Computed values

Crystal & Space group & Theory & Result \\
\hline
MoRuNi2 & I4/mmm & WC & DOS within ~0.2 eV of EF 1.287 states/eV per atom; average electron speed at the Fermi level 2.600 10⁵ m/s \\
Sn2ZrTe6 & C2/m, #12 & rVV10 & DOS within ~0.2 eV of EF 0.647 states/eV per atom \\